{"formula": "Heusler GaZrNi2", "sg": "Fm-3m", "case": "(111)-oriented surface, Zr termination above Ni", "xc": "r²SCAN", "electron work function [eV]": 2.69}
{"formula": "rock salt tantalum carbide", "case": "(111)-oriented surface, a half layer of Ta termination above C", "xc": "r²SCAN", "electron work function [eV]": 3.86, "experiment": "TaC (Fm-3m): work function 3.8 eV"}
{"formula": "FeNb4S8", "sg": "P63/mmc", "case": "(0001) surface, ending in 4 S over 4 Nb", "xc": "r²SCAN", "electron work function [eV]": 6.15}
{"formula": "cubic barium platinum silicide BaPtSi", "sg": "P213", "case": "(100)-oriented surface, Pt termination above Ba", "xc": "r²SCAN", "electron work function [eV]": 2.89}
{"formula": "CuMn2O4", "sg": "I41/amd", "case": "(101) surface, ending in Mn over Cu", "xc": "r²SCAN", "electron work function [eV]": 3.36}
{"formula": "orthorhombic La4Se3S", "sg": "Cmmm", "case": "(010)-oriented surface, La termination above 2 Se", "xc": "r²SCAN+rVV10", "electron work function [eV]": 2.43}
{"formula": "monoclinic barium gallium nitride BaGaN", "sg": "C2/m", "case": "(20-1)-oriented surface, Ba termination above Ga", "xc": "r²SCAN", "electron work function [eV]": 2.17}
{"formula": "trigonal Zr3C2N", "sg": "P-3m1", "case": "(0001)-oriented surface, a half layer of N termination above Zr", "xc": "r²SCAN", "electron work function [eV]": 4.78}
{"formula": "monoclinic W-Al compound WAl4", "sg": "Cm", "case": "(001)-oriented surface, Al termination above W", "xc": "r²SCAN", "electron work function [eV]": 4.30}
{"formula": "GdAgGe", "sg": "P-62m", "case": "(10-10) surface, ending in half a plane of Ag over Ge", "xc": "r²SCAN", "electron work function [eV]": 3.98}
{"formula": "orthorhombic Fe-Co compound Fe7Co", "sg": "Immm", "case": "(013)-oriented surface, a half layer of Fe termination above Fe, Fe, Fe and Co", "xc": "r²SCAN", "electron work function [eV]": 3.82}
{"formula": "tetragonal zirconium titanium arsenide ZrTiAs", "sg": "I4/mmm", "case": "(101)-oriented surface, a half layer of Zr termination above Ti", "xc": "r²SCAN", "electron work function [eV]": 3.44}
{"formula": "rhombohedral scandium oxide Sc16O15", "sg": "R-3m", "case": "(0001)-oriented surface, a half layer of O termination above 4 Sc", "xc": "r²SCAN", "electron work function [eV]": 4.01}
{"formula": "tetragonal Ti-Al compound TiAl2", "sg": "I41/amd", "case": "(116)-oriented surface, TiAl2 termination above TiAl2", "xc": "r²SCAN", "electron work function [eV]": 4.49}
{"formula": "SrMg2MnN4", "sg": "Pmn21", "case": "(110) surface, ending in Sr over N", "xc": "r²SCAN", "electron work function [eV]": 2.14}
{"formula": "orthorhombic Ca4CN4", "sg": "Pnma", "case": "(102)-oriented surface, N (out of CaN2) termination above C (out of CaC), Ca (out of CaC), CaN, CaCN2, CaN (out of CaN2) and N", "xc": "r²SCAN", "electron work function [eV]": 3.47}
{"formula": "tetragonal Fe-Mn-Ga compound Fe2MnGa", "sg": "I4/mmm", "case": "(101)-oriented surface, a half layer of Mn termination above Fe", "xc": "r²SCAN", "electron work function [eV]": 3.75}
{"formula": "YSi2", "sg": "P6/mmm", "case": "(0001) surface, ending in half a plane of Si over Y", "xc": "r²SCAN", "electron work function [eV]": 4.83, "experiment": "YSi2 (phase not stated): work function 3.2 eV (thermionic emission)"}
{"formula": "NbS3-HP", "sg": "P21/m", "case": "(100) surface, ending in half a plane of S over S", "xc": "r²SCAN+rVV10", "electron work function [eV]": 4.72}
{"formula": "orthorhombic La-Rh-Ga compound La2Rh2Ga", "sg": "Cmce", "case": "(001)-oriented surface, Ga termination above La", "xc": "r²SCAN", "electron work function [eV]": 3.22}
{"formula": "hexagonal Ni-Cu compound Ni3Cu", "sg": "P-6m2", "case": "(10-10)-oriented surface, Cu termination above 2 Ni", "xc": "r²SCAN", "electron work function [eV]": 4.76}
{"formula": "SrNi2Sn2", "sg": "P4/nmm", "case": "(101) surface, ending in half a plane of Sr over NiSn", "xc": "r²SCAN", "electron work function [eV]": 2.76}
{"formula": "hexagonal Y-Mg-Ga compound YMgGa", "sg": "P-62m", "case": "(0001)-oriented surface, Mg3Ga2 termination above Y3Ga", "xc": "r²SCAN", "electron work function [eV]": 3.68}
{"formula": "Y2Rh3Pt", "sg": "R-3m", "case": "(01-12) surface, ending in half a plane of Y over RhPt", "xc": "r²SCAN", "electron work function [eV]": 3.75}